When Lu₂B₄O₈(C₂O₄) in P-1 is calculated with HSE06, the calculated min. direct gap is 5.48 eV.

When YFe₂AsF₄ in C2 is calculated with r2SCAN+U, the calculated min. direct gap is 1.61 eV.

We ran r²SCAN on Na₂Ag₂SnO₄ in C2/m and found that its formation energy is -1.2 eV atom⁻¹.

Experimentally, ZnGeN2 (Pna21) has a band gap of 3.4 eV (direct). We ran HISS on ZnGeN₂ (zinc germanium nitride) in P-42c and found that its band gap calculated with HISS is 3.51 eV and its calculated HISS minimum direct gap minus fundamental gap is 0.00 eV.

We ran r²SCAN on Ag₂MnGeS₄ in I-4 and found that its maximum local magnetic moment is 4.17 μB, its saturation magnetic polarisation Js is 0.00 T and its energy of the lowest non-ferromagnetic order relative to the ferromagnetic state is -7 meV per magnetic atom.

We ran r²SCAN on (NH4)2NaFeF6 in Fm-3m and found that its spin polarisation of the current along its most favourable direction is 0.0 %, its max. AM spin splitting is 0.00 eV and its average altermagnetic spin splitting is 0.000 eV.

We ran r²SCAN on KTbTe₄ in P4/nbm (remark: 4f moments left out) and found that its magnetic moment per atom is 0.0 μB per atom.

We ran r2SCAN+rVV10 on Pb₆Te₅I₂ in C2/m and found that its volume is 37 A^3/atom.

When NaBaBi in P-62m is calculated with r2SCAN with spin-orbit coupling, the bandgap computed using r2SCAN with SOC is 0.55 eV.

When NaOH·2H₂O in Cm is calculated with r2SCAN+rVV10, the volume is 9 A^3/atom.

When CoF₂ (cobalt(II) fluoride) in I-42d (start: HSE06) is calculated with spin-polarised G0W0@HSE06, the HSE06+G0W0 offset of the lowest empty d level above the conduction band minimum is 2.24 eV.

We ran r²SCAN on LiY₂Tl in Fm-3m and found that its maximum local magnetic moment is 0.11 μB, its saturation magnetic polarisation Js is 0.05 T, its magnitude of the spin polarization at the Fermi level is 36 % and its energy of the lowest non-ferromagnetic order relative to the ferromagnetic state is 3 meV per magnetic atom.

We ran GGA-PBEsol on AuBe5-type ZrNi₅ and found that its volume is 12 A^3/atom.

When K₂Co₂HCl₅ in Pmm2 is calculated with r2SCAN+U+rVV10, the calculated min. direct gap is 3.01 eV.

We ran r2SCAN+D4 on SiPH₆Br in R3 and found that its volume is 17 A^3/atom.

We ran r2SCAN+U+rVV10 on pyrochlore Lu₂V₂O₇ in Fd-3m and found that its ρ is 7.77 g/cc and its signed distance to the hull of all other phases (positive above) is 25 meV atom⁻¹.